Calculated properties

| formula | symmetry | system | method | remark | semilocal ionisation potential IP = E_vac − EV [eV] | electron affinity (semilocal DFT) [eV] |
|---|---|---|---|---|---|---|
| (010) indium disilicate surface | #14 | - | r2SCAN | - | 7.92 | 4.33 |
| GdGaO3 | Pnma | (100) surface | r2SCAN | about 0.7 eV less on a face of like energy | 6.95 | 2.30 |
| (100) SrCu₂O₂ surface | #141 | against: Si | r2SCAN | - | 3.74 | 1.62 |
| (112̄0) magnesium orthotellurate surface | #148 | - | r2SCAN | - | 6.15 | 2.15 |